Simulation summary

r2SCAN+rVV10 with HSE06 band edges gives a V_{Te} center in CdMgTe2 [Cm] (crystallographic site 2a located at 0.31, 0, 0.44) a ZPL for capture of a valence-band hole (initial charge state +1) of 1.52 eV, a lattice relaxation energy for hole capture by the +1 charge state of 1.22 eV, a mean phonon energy ħω for hole capture at q = +1 of 12 meV, a HR factor S, lower limit (h⁺ capture, charge state +1) of 105.3 and a classical hole capture barrier from the configuration coordinate diagram (initial charge +1) of 0.02 eV.
r2SCAN gives La2N3Rh(011) [Immm] (La-terminated, with N beneath) a WF of 2.02 eV.
r2SCAN with HSE06 band edges gives a V_{O} center in AgLa3O6 [P2/m] (site 2l at 0.5 0.25 0.5, in equilibrium with the phases into which the crystal would decompose) (remark: further charges may be stable) a formation energy for EF in the middle of the band gap of 0.57 eV.
HSE06 predicts that F on O's site next to F on O's site in θ-Al2O3 [C2/m] has a (+2/0) charge transition level above the VBM of 5.30 eV, a (+2/0) charge transition level below the CBM of 1.27 eV, a (0/-1) charge transition level above the VBM of 6.16 eV, a (0/-1) charge transition level below the CBM of 0.41 eV, a (-1/-2) charge transition level above the VBM of 6.46 eV and a (-1/-2) charge transition level below the CBM of 0.11 eV.
r2SCAN predicts that AlCa2Pt2Zn(010) [Ibam] (Ca-terminated, with Pt beneath) has a Ca surface-atom displacement along the outward normal, referenced to the slab center of -0.03 Å.
r2SCAN predicts that AlCuSSe(010) [Cc] (AlSeS-terminated, with Cu beneath) has a Se surface-atom displacement along the outward normal, referenced to the slab center of 0.05 Å, a S surface-atom displacement along the outward normal, referenced to the slab center of 0.28 Å and an Al surface-atom displacement along the outward normal, referenced to the slab center of -0.60 Å.
r2SCAN gives B2Co2La(101) [I4/mmm] (B-terminated, with Co beneath) a B surface-atom displacement along the outward normal, referenced to the slab center of -0.13 Å.
r2SCAN gives orthorhombic FeSi2(100) (Fe-terminated, with 4 Si beneath) a calculated surface electronic gap of 0.18 eV.